- RbSb(AsO₄)₂ [R-3]: r2SCAN meta-GGA closest As–O contact distance 1.63 Å, closest Sb–O contact distance 1.97 Å, closest Rb–O contact distance 3.06 Å
- Sc₅Ta [Amm2]: r2SCAN meta-GGA atomic volume 23.1 Å^3/atom